Computed values

1. palmierite-type Ba₃V₂O₈, (01-15) surface plane: r2SCAN specific surface energy 0.64 J m⁻²
2. orthorhombic CdZnAsCl (space group No. 33): r2SCAN ρ 4.61 g/cm3, energy above the convex hull of competing phases 36 meV/atom, atomisation energy per atom 2.29 eV/atom
3. Mn13Ge2I24 (space group P-31c), (0001) surface, slab: large: the study of adsorption in HSE06 (starting from r²SCAN's structures) E_ads(H) from HSE06 -0.34 eV
4. Pb2InTe2Br (space group Immm): r²SCAN+rVV10 volume per atom 34.3 A^3/atom
5. LiPb3SiSe4Br3 (space group P63): HSE06 volume per atom 28.9 A^3/atom
6. monoclinic SrBe(PO₄)(OH) (space group No. 14): HSE06 ΔH_f -2.62 eV/atom
7. monoclinic LiAlSiO₄ (space group No. 7): r2SCAN ρ 2.60 g/cm3, energy above the convex hull of competing phases 30 meV/atom, atomisation energy per atom 6.03 eV/atom [experimental value: LiAlSiO4 (eucryptite, R-3): density = 2.661 g/cm³ (calculated from X-ray cell)]
8. monoclinic HfTiMoO₇ (space group No. 11): r²SCAN+rVV10 ρ 6.22 g/cm3, energy above the convex hull of competing phases 74 meV/atom, atomisation energy per atom 6.69 eV/atom
9. spinel FeRh₂S₄: r²SCAN+rVV10 ΔH_f -0.60 eV/atom
10. ZrGeSi (space group I41/amd), (106) surface: r2SCAN E_vac − E_F 4.35 eV
11. trigonal MnCrHfO₇ (space group No. 147), (0001) surface plane: r²SCAN+U+rVV10 IE (semilocal DFT) 9.17 eV, χ (semilocal DFT) 6.58 eV
12. monoclinic Rb₃Pd₉Ge₄Si₂ (space group No. 8): r2SCAN (remark: with most of the surface rearranged) elongation of the equilibrium crystal habit 1.01, flatness of the minimum-surface-energy crystal shape 1.06, percentage area of the main crystallographic form in the equilibrium habit 25 %, average surface energy γ_avg of the Wulff particle 0.85 J m⁻², formation energy ΔE_f for a 5 nm crystallite -0.344 eV/atom, particle sphericity from the Wulff construction 0.95